Computed values

At the r2SCAN+U level, a neutral missing O atom in SrZnCoP₂O₈ (P1̄, triclinic) shows a change in total cell magnetization due to one vacancy of 0.00 μ_B. According to r2SCAN+rVV10, a neutral missing Zn atom in ZnCdAg₂ (P4/mmm, tetragonal) has a change in total cell magnetization due to one vacancy of 0.00 μ_B. According to r2SCAN+rVV10, a neutral missing Al atom in TaAlO₄ (C2/m, monoclinic) has a change in total cell magnetization due to one vacancy of 1 μ_B. According to r2SCAN, a neutral missing O atom in Ru₂BaO₆ (P3̄1m, trigonal) has a change in total cell magnetization due to one vacancy of 0.00 μ_B.